Simulation summary

| compound | system | functional | nearest-neighbor Si-Ru distance (shortest) [Å] | nearest-neighbor Si-Al distance (shortest) [Å] | Bader charge on the silicon solute [e] | GB expansion along the plane normal, referenced to the clean GB [Å] |
|---|---|---|---|---|---|---|
| silicon on the Ru sublattice at the Σ3 (112)[11̄0] symmetric tilt grain boundary in RuAl with the CsCl structure | solute concentration per unit boundary area: 2.29 nm⁻² | r2SCAN | 2.40 | 2.60 | -0.48 | -0.02 |